DFT results

Si(001)-(2×1):H, reaction SnH4(g) + H* → SnH3* + H2(g) (exchange with a surface group; the molecule's Sn atom gives one of its own H atoms to the leaving group, and takes the surface's) at a surface Si atom, 2.36 nm² supercell
functional: ωB97M-V//r2SCAN+rVV10
remark: not checked against measurements
activation barrier relative to the adsorbed state: 2.30 eV
transition state energy with respect to the isolated reactants: 1.98 eV
activation energy of the reverse reaction starting from the adsorbed products: 2.45 eV
overall activation energy, largest rise from any state to a later one, with desorption included: 2.30 eV

OH-terminated SiO2(101) (α-cristobalite, single silanols, 4.9 OH nm⁻²), etch step (*O)2(*S)SiF + HF(g) + H2O(g) → (*O)2SiF2 + *SH + H2O(g) (HF breaking the Si-S back bond, with H2O as the proton's relay; S in place of one of the site's O neighbours), cell area 1.63 nm²
functional: RPBE//r2SCAN+rVV10
remark: r2SCAN+rVV10 missed its lab check on barriers
activation barrier relative to the adsorbed reactants: 1.31 eV
barrier height relative to the separated reactants: 0.67 eV
reverse barrier height measured from the adsorbed product state: 0.11 eV
overall activation energy (maximum energy rise from any state to any later state, desorption included): 1.31 eV